First-principles data

When the (010) surface of LaOs2RhB2 (Cmmm) is calculated with r2SCAN, the E_surf is 1.9 J m⁻². We ran HSE06 on Li4AsCl (I41/a) and found that its calculated band gap is 2.8 eV. We ran r²SCAN+rVV10 on Cs2Ru3Rh3P5 (Imm2) and found that its mean atomic volume is 20 Å^3/atom. We ran r²SCAN+rVV10 on LiPtBi (P4/nmm) and found that its density is 12.10 g/cm^3, its cohesive energy per atom is 3.86 eV/atom and its Fermi-level density of states is 0.383 per eV per atom. We ran r²SCAN+rVV10 on ZrGeSb (I4/mmm) and found that its calculated band gap is 0.0 eV. When Cu3Al (Pmmn) is calculated with r2SCAN, the mean atomic volume is 12 Å^3/atom. When the (331) surface of CaF2-type UN2 is calculated with r²SCAN+rVV10, the E_surf is 1.8 J m⁻². We ran r2SCAN on ZrSn3O8 (P2) and found that its density is 6.61 g/cm^3 and its cohesive energy per atom is 5.49 eV/atom. We ran r2SCAN on NaLiMoO4 (P4122) and found that its r2SCAN high-frequency relative permittivity is 3.02. Measurements on InPO4 (Cmcm) find a density of 4.9 g/cm³. When InPO4 (I41/amd) is calculated with r2SCAN, the density is 5.28 g/cm^3, the formation energy with respect to competing phases is 38 meV atom⁻¹ and the cohesive energy per atom is 5.07 eV/atom. When homoepitaxial growth of Rh on Rh(100) at 490 K with a flux of 0.03 ML s⁻¹ is calculated with PBE barriers and bonds in kinetic Monte Carlo, the log10 of the island density in cm⁻² is 12.84 and the uncovered seed fraction at 1 ML is 12.3 %. When Pt/Cu/Pt(111) is calculated with RPBE, the lowest exchange energy Eex with the second layer is 0.39 eV and the dissolution potential is 1.34 V. When a H_i center in K2PdP2 (Cmcm) is calculated with the study of a defect (r²SCAN+rVV10, against HSE06's band edges), the defect formation enthalpy at mid-gap EF under the growth conditions most favourable to the defect is 1.49 eV. Experiment gives LiBiO3 (Pccn) a band gap of 1.63 eV. We ran r²SCAN with spin-orbit coupling on LiBiO3 (C2/m) and found that its electronic band gap Eg at the r²SCAN+SOC level is 1.56 eV. We ran VASP (PBEsol) on a Σ5(210) W bicrystal with B and N at the boundary and found that its grain-boundary energy γGB is -3.38 J m⁻², its ideal work of separation is 6.27 J m⁻² and its expansion normal to the grain boundary is 0.664 Å. When TlPb2O2Br (P4/nmm) is calculated with HSE06+D3, the calculated band gap is 1.3 eV. We ran PBE on YMgIn (P-62m) and found that its enthalpy of formation is -0.4 eV/atom. When La3Ni4Si4 (Immm) is calculated with r2SCAN, the mean atomic volume is 18 Å^3/atom. We ran r2SCAN on RaRh2 (Fd-3m) (remark: the magnetic order is undecided) and found that its net magnetization is 0.1 μB per atom. We ran r²SCAN+rVV10 on the (110) surface of Zr2Ta3Si4 (P21/c) and found that its E_surf is 2.6 J m⁻². When MgSeO3 (Pnma) is calculated with r2SCAN, the density is 4.42 g/cm^3, the formation energy with respect to competing phases is 37 meV atom⁻¹ and the cohesive energy per atom is 4.31 eV/atom. We ran r²SCAN+rVV10 on CsNi2P2 (I4/mmm) and found that its mean atomic volume is 20 Å^3/atom. When the (011) surface of ReIr (Pmma) is calculated with PBE, the E_surf is 3.2 J m⁻². When CuAlO2:Mg (N_Mg = 10^16 cm⁻³, T_growth = 1100 °C, anion share = 1, Cu share = 0.5) is calculated with VASP (PBEsol), the log₁₀ of the concentration of compensating charges in cm⁻³ is 16.72 and the solute supersaturation Δμ is -1.83 eV. We ran r²SCAN+rVV10 on InAlF4 (C2/c) and found that its density is 4.61 g/cm^3, its formation energy with respect to competing phases is 22 meV atom⁻¹ and its cohesive energy per atom is 4.87 eV/atom. When IrCu4Zn (Cmmm) is calculated with r2SCAN, the density is 11.55 g/cm^3, the formation energy with respect to competing phases is 44 meV atom⁻¹, the cohesive energy per atom is 4.06 eV/atom and the Fermi-level density of states is 0.37 per eV per atom. When Li2BaCaH6 (Fm-3m) is calculated with r2SCAN, the enthalpy of formation is -0.6 eV/atom. We ran r2SCAN on CaRh2Ge2 (I4/mmm) and found that its density is 7.27 g/cm^3, its formation energy with respect to competing phases is -109 meV atom⁻¹, its cohesive energy per atom is 5.01 eV/atom and its Fermi-level density of states is 0.27 per eV per atom. We ran r2SCAN on the (101) surface of CaAgSi (Pnma) and found that its E_surf is 0.8 J m⁻². We ran our DFT code (r²SCAN) on diamond (C) containing 10^18.5 B atoms/cm³ after growth at 1600 °C and found that its log₁₀ of the valence-band hole concentration in cm⁻³ is 17.26, its common logarithm of the solubility per cubic centimeter is 20.15 and its solute supersaturation Δμ is -1.26 eV. When the 1:1:1 Br/CN/I-terminated Si(111) surface (ε = −2%) is calculated with our DFT code (LDA) (remark: counted from the hydrogen-terminated face), the change in surface stress is -0.485 N/m. When Ge: germanium with 1 B, 1 C and 1 H added, and 2 Ge removed, structure 4c8682 is calculated with our DFT code (PBEsol), the energy relative to the starting structure is 0.22 eV.